{"compound": "clean Ta(110)", "system": "Hf atom (in Cl3Hf; bonded to 3 Cl, and to 3 Ta of the surface) of the adsorbed product of the step HfCl4 → HfCl3* + Cl*, coverage 0.81 per nm²", "method": "r2SCAN+rVV10", "remark": "the product may have lower forms", "shortest bond length Hf-Cl [Å]": 2.33, "longest bond length Hf-Cl [Å]": 2.59, "shortest bond length Hf-Ta (to the surface) [Å]": 2.88, "longest bond length Hf-Ta (to the surface) [Å]": 3.03, "height above the adsorbate-free surface's top heavy atom [Å]": 2.3}
{"compound": "Ge(100)-(2×1):H with H–Ge–Ge–H dimers", "system": "Hf atom (bonded to 4 Cl and H) of intact adsorbed HfCl4, coverage 0.78 per nm²", "method": "r2SCAN+rVV10", "shortest bond length Hf-Cl [Å]": 2.31, "longest bond length Hf-Cl [Å]": 2.33, "bond length Hf-H [Å]": 2.32, "height above the adsorbate-free surface's top heavy atom [Å]": 3.0}
{"compound": "clean α-Al2O3(1-102)", "system": "Hf atom (bonded to 4 Cl, and to 2 O of the surface) of intact adsorbed HfCl4, coverage 0.82 per nm²", "method": "r2SCAN+rVV10", "shortest bond length Hf-Cl [Å]": 2.35, "longest bond length Hf-Cl [Å]": 2.56, "shortest bond length Hf-O (to the surface) [Å]": 2.10, "longest bond length Hf-O (to the surface) [Å]": 2.11, "height above the adsorbate-free surface's top heavy atom [Å]": 1.8}